Calculated properties

[BEEF-vdW] Y₆Ag₄AlGa in #12, under biaxial strain of +0.8% in the (010) plane: density of states within about 0.4 eV of the Fermi energy = 0.915 states/eV per atom
[DFT-r2SCAN] InAl₅P₃Sb₃ in #156, under biaxial strain of +1.6% in the (0001) plane, other dimensions fixed: energy difference ΔE with respect to the unstrained lattice = 6.066 meV per atom, average in-plane stress (tensile positive) = 2.315 GPa
[DFT-PBEsol] CsMgIrCl₆ in #149: D_calc = 3.531 g/cm3, mean nearest-neighbour distance = 2.477 Å, length of lattice vector a = 6.256 Å, c = 7.799 Å, mean bond length between the Cs site and its 6 nearest neighbours = 3.409 Å
[PBE0-1/3] Ba₂PbTe₃ in #164, under biaxial strain of -2% in the (0001) plane: computed band-gap energy = 3.45 eV